DFT results

Calculations on the Ca-Y-Ni-Ga compound Ca₂YNi₄Ga₂ [C2/m] with r²SCAN yield a formation energy of -0.40 eV per atom.

With r²SCAN, we obtain for calcium palladium copper germanide (Ca₂PdCu₃Ge₄) [P4̄m2] a formation energy of -0.44 eV per atom.